At the r2SCAN level, a Pd5In3 contact to aluminum nitride (0001) shows a γ_int of 2.11 J m⁻². According to r2SCAN, a PtPb4 contact to 4H-SiC(000-1) has a γ_int of 1.43 J m⁻². At the r2SCAN level, an YRh5 contact to diamond(001) shows a γ_int of 3.20 J m⁻². At the r2SCAN level, a TaRu contact to c-BN(001) shows a γ_int of 3.47 J m⁻². At the r2SCAN level, a VPd3 contact to diamond(110) shows a γ_int of 3.99 J m⁻². According to r2SCAN, a Ta3Sb contact to 4H-SiC(000-1) has a γ_int of 1.90 J m⁻². According to r2SCAN, a TiRh3 contact to AlGaSb2(110) has a γ_int of 0.04 J m⁻². At the r2SCAN level, a Ta2Se contact to diamond(001) shows a γ_int of 3.54 J m⁻². According to r2SCAN, ZrNi3 on diamond(001) has a γ_int of 3.61 J m⁻². At the r2SCAN level, a NbIr contact to diamond(001) shows a γ_int of 4.06 J m⁻². At the r2SCAN level, a PdCu contact to α-Ga2O3(11-20) shows a γ_int of 1.96 J m⁻². According to r2SCAN, a PtSn4 contact to 4H-SiC(0001) has a γ_int of 1.73 J m⁻². At the r2SCAN level, MoAl5 on O-terminated diamond(111) shows a γ_int of -5.26 J m⁻². According to r2SCAN, a pentatitanium trisilicide contact to silicon(110), with interfacial Sr has a γ_int of 0.65 J m⁻². According to r2SCAN, a Sc3In contact to AlGaN2(000-1) has a γ_int of -3.23 J m⁻². According to r2SCAN, a trinickel boride contact to aluminum nitride (10-10) has a γ_int of 1.77 J m⁻².